Q: What does r²SCAN+rVV10 give for Bi2Mn2Te5 (space group P-3m1)?
A: The largest atomic moment is 4.44 μB, the magnetisation is 0.00 T and the lead of parallel spins over the best other order is -17 meV per magnetic atom.